DFT results

A surface F atom (bonded to Sn of the adsorbate; 0.4 Å above the adsorbate-free surface's top heavy atom) beside reacted Sn(NMe2)4 (split into C6H18FN3Sn (with F from the slab, with no bond to the surface) and C2H6N (on Si)) on Si(100)-(2×1), with one F on each dimer atom (coverage 0.85 per nm²) was studied in r²SCAN+rVV10 (remark: other products may be lower), where its substrate–adsorbate bond distance d(F–Sn) equals 2.00 Å.